formula  case  theory  remark  ¹⁷O quadrupole coupling C_Q (eQV_zz/h) [MHz]
amorphous In-Ga-Zn oxide (In:Ga:Zn = 2:3:1)  O atom (bonded to 3 In and 1 Zn; 3.46 Å from the defect) at an O vacancy (charge 0; the missing O was bonded to 1 In and 2 Ga; nearest metals Ga at 1.6 Å, In at 1.7 Å, Ga at 2.2 Å, Zn at 2.9 Å and In at 3.1 Å)  HSE06 on r2SCAN geometries  such values missed their lab check; a learned potential made the glass  -2.13
In-Ga-Zn oxide (amorphous, 10:1:1 metal atomic ratio)  O atom (bonded to 4 In; 3.28 Å from the defect) at interstitial H (charge -1; as H on metal; nearest metals Ga at 1.6 Å, In at 2.9 Å, In at 3.1 Å, Zn at 3.2 Å and In at 3.3 Å)  LAK on r2SCAN geometries  such values missed their lab check; a learned potential made the glass; the structure isn't a minimum in HSE06; usually not the lowest form at this charge  -2.55